Calculated properties

revTPSS predicts that a neutral lead vacancy defect (Vac_Pb) (site 2 of 2) in ordered Cs0.5Na0.5PbBr3 (R3) (40-atom cell, from the pure elements) (remark: doubtful: it includes the strain energy of another functional's geometry) has a ΔE_f of 3.62 eV.
r2SCAN predicts that the neutral tellurium self-interstitial (Te_i) in ordered Sr0.8Ca0.2Te (I4/mmm) (30-atom cell, from the pure elements) has a ΔE_f of 1.99 eV.